Computed values

GFN1-xTB (tight binding) gives Mo$_{3}$TaSe$_{8}$ (Imm2) (remark: doubtful: it relaxed to a cell whose proportions differ from the given one's by over 8%) a calculated bandgap of 0.0 eV.
HSE predicts that Al$_{2}$ScN$_{3}$ (Amm2) has a mean atomic volume of 11 Å^3/atom.